Computed values

formula & system & method & remark & result \\
\hline
gaseous AlH3(thf) & name: trihydrido(tetrahydrofuran)aluminium & ωB97M-V//ωB97X-D3(BJ) & - & hydrogen 1s content of the orbital vacated by vertical electron removal 70 %; aluminum 3p content of the orbital vacated by vertical electron removal 24 %; rms radius of the hole orbital for vertical ionization 1.7 Å \\
gaseous AlH2(OH) & name: dihydrido(hydroxo)aluminium & ωB97M-V//ωB97X-D3(BJ) & - & hydrogen 1s content of the orbital vacated by vertical electron removal 63 %; oxygen 2p content of the orbital vacated by vertical electron removal 18 %; aluminum 3p content of the orbital vacated by vertical electron removal 15 %; rms radius of the hole orbital for vertical ionization 1.8 Å \\
gaseous LuH3 & name: lutetium trihydride & ωB97M-V//ωB97X-D3(BJ) & - & hydrogen 1s content of the orbital vacated by vertical electron removal 81 %; lutetium 5d content of the orbital vacated by vertical electron removal 11 %; contribution from outside the free atoms' occupied shells to the orbital emptied by vertical ionisation 7 %; rms radius of the hole orbital for vertical ionization 2.0 Å \\
gaseous ReH2 & name: rhenium dihydride & ωB97M-V//ωB97X-D3(BJ) & a ground state's spin is unsure & hydrogen 1s content of the orbital vacated by vertical electron removal 62 %; rhenium 5d content of the orbital vacated by vertical electron removal 32 %; contribution from outside the free atoms' occupied shells to the orbital emptied by vertical ionisation 5 %; rms radius of the hole orbital for vertical ionization 1.8 Å \\
gaseous [CuH]2 & name: copper monohydride dimer & ωB97M-V//ωB97X-D3(BJ) & - & hydrogen 1s content of the orbital vacated by vertical electron removal 36 %; copper 3d content of the orbital vacated by vertical electron removal 36 %; copper 4s content of the orbital vacated by vertical electron removal 26 %; rms radius of the hole orbital for vertical ionization 1.5 Å \\
gaseous YH(OEt)2 & name: diethoxohydridoyttrium & ωB97M-V//ωB97X-D3(BJ) & - & hydrogen 1s content of the orbital vacated by vertical electron removal 66 %; oxygen 2p content of the orbital vacated by vertical electron removal 12 %; yttrium 5s content of the orbital vacated by vertical electron removal 11 %; yttrium 4d content of the orbital vacated by vertical electron removal 5 %; contribution from outside the free atoms' occupied shells to the orbital emptied by vertical ionisation 4 %; rms radius of the hole orbital for vertical ionization 1.8 Å \\
gaseous ZrHCl3 & name: trichlorohydridozirconium & ωB97M-V//ωB97X-D3(BJ) & - & hydrogen 1s content of the orbital vacated by vertical electron removal 59 %; zirconium 4d content of the orbital vacated by vertical electron removal 24 %; zirconium 5s content of the orbital vacated by vertical electron removal 8 %; rms radius of the hole orbital for vertical ionization 1.3 Å \\
gaseous YH2(OH) & name: dihydrido(hydroxo)yttrium & ωB97M-V//ωB97X-D3(BJ) & - & hydrogen 1s content of the orbital vacated by vertical electron removal 79 %; yttrium 4d content of the orbital vacated by vertical electron removal 10 %; contribution from outside the free atoms' occupied shells to the orbital emptied by vertical ionisation 5 %; rms radius of the hole orbital for vertical ionization 2.0 Å \\